compound	symmetry	system	functional	remark	result
PdPt3In4	Im-3m, cubic	+0.75% uniaxial strain along [110]	CHGNet 0.3.0 (machine-learned potential)	-	energy relative to the unstrained cell -0.102 meV/atom; uniaxial stress, positive in tension -0.304 GPa
GaVO4	Cmcm, orthorhombic	-1.5% uniaxial strain along [100]	PET-OMat-S+D3(BJ) (machine-learned potential)	-	energy relative to the unstrained cell 1.555 meV/atom; uniaxial stress, positive in tension -2.790 GPa
C	R-3m, rhombohedral	+2.4% shear strain between [1-100] and [11-20]	GFN1-xTB (tight binding)	doubtful: the cell may not be fully relaxed	energy relative to the unstrained cell 6.393 meV/atom; shear stress 9.841 GPa
Pb3CdSSe3	P4mm, tetragonal	-0.5% biaxial strain in the (001) plane	PET-OMat-S (machine-learned potential)	-	energy relative to the unstrained cell 0.525 meV/atom; mean in-plane stress, positive in tension -0.609 GPa
stannite-type Cu2ZnGeTe4	-	-0.5% biaxial strain in the (110) plane	r²SCAN	-	energy relative to the unstrained cell 0.495 meV/atom; mean in-plane stress, positive in tension -0.534 GPa
ZrPdAuIn	F-43m, cubic	+2% biaxial strain in the (111) plane	MACE-MPA-0 (machine-learned potential)	-	energy relative to the unstrained cell 9.275 meV/atom; mean in-plane stress, positive in tension 3.852 GPa
GeSi5	P3m1, trigonal	+2.4% uniaxial strain along [11-20], other dimensions held	GFN1-xTB (tight binding)	-	energy relative to the unstrained cell 5.556 meV/atom; uniaxial stress, positive in tension 3.220 GPa
VCo3	P63/mmc, hexagonal	+1.5% biaxial strain in the (0001) plane	PET-OMat-S (machine-learned potential)	-	energy relative to the unstrained cell 7.067 meV/atom; mean in-plane stress, positive in tension 6.640 GPa
ordered Cs0.5Rb0.25K0.25CdP	C2/m, monoclinic	-2% biaxial strain in the (010) plane	PET-OMat-S (machine-learned potential)	-	energy relative to the unstrained cell 4.523 meV/atom; mean in-plane stress, positive in tension -1.190 GPa
CoPdNi2Si4	Pm	+3% biaxial strain in the (001) plane, other dimensions held	PET-MAD-S 1.6 (machine-learned potential)	doubtful: the cell isn't fully relaxed	energy relative to the unstrained cell 25.87 meV/atom; mean in-plane stress, positive in tension 10.11 GPa
Sn4Se3Te	Cmmm	-2.4% biaxial strain in the (010) plane	r²SCAN	-	energy relative to the unstrained cell 15.63 meV/atom; mean in-plane stress, positive in tension -3.891 GPa
ordered Hg0.375Zn0.625S0.75Se0.25	P3m1, trigonal	+1.6% biaxial strain in the (0001) plane	MACE-MPA-0 (machine-learned potential)	-	energy relative to the unstrained cell 3.314 meV/atom; mean in-plane stress, positive in tension 1.391 GPa
Pb2YNbO6	C2/m, monoclinic	+1.6% biaxial strain in the (001) plane	r²SCAN	-	energy relative to the unstrained cell 4.425 meV/atom; mean in-plane stress, positive in tension 3.152 GPa
InGeP	P3m1, trigonal	+1.5% biaxial strain in the (0001) plane, other dimensions held	GGA-PBEsol	-	energy relative to the unstrained cell 4.833 meV/atom; mean in-plane stress, positive in tension 2.181 GPa
scheelite-type NaO4I	I41/a, tetragonal	-0.5% biaxial strain in the (001) plane	DFT-LDA	-	energy relative to the unstrained cell 0.187 meV/atom; mean in-plane stress, positive in tension -0.478 GPa
Ca3Ga3Si2SbO14	P321, trigonal	+3% biaxial strain in the (0001) plane, other dimensions held	SevenNet-l3i5 (machine-learned potential)	-	energy relative to the unstrained cell 14.66 meV/atom; mean in-plane stress, positive in tension 5.783 GPa